1. thallous nitrate-III (Pnma, orthorhombic): r²SCAN bulk elastic modulus 29 GPa [observed: bulk modulus 23.5 GPa]
2. AlSiCN (Pmn21): r²SCAN bulk elastic modulus 218 GPa
3. MgVSi2O6 (C2/c, monoclinic): r²SCAN bulk elastic modulus 130 GPa
4. magnesium pyroarsenate (Mg2As2O7) (C2, monoclinic): r²SCAN bulk elastic modulus 116 GPa